crystal, space group, system, theory, remark, result
SiGe, "C2/c, #15", "substitutional cobalt impurity at the silicon site, 1-in-16 replacement", DFT (PBE), doubtful, cell spin magnetic moment 0.333 μB; largest single-site spin moment (m_max) 0.219 μB
Zn₂SiGeN₄, "Pc, #7", -, DFT (PBEsol), doubtful: it includes the strain energy of another functional's geometry, alloy formation enthalpy from the Pna21 parent compounds ZnGeN₂ and ZnSiN₂ 2.445 meV/atom
ScGe₂SbS₅, "P3m1, #156", "free-standing 2D crystal, 1 layer thick", rev-vdW-DF2, -, cleaving energy 0.37 J m-2
wurtzite GaN (10-10) surface, "P6₃mc, #186", 5.5-Å-thick slab, r²SCAN+rVV10, doubtful: it includes the strain energy of another functional's geometry, surface energy per unit area 1.93 J m-2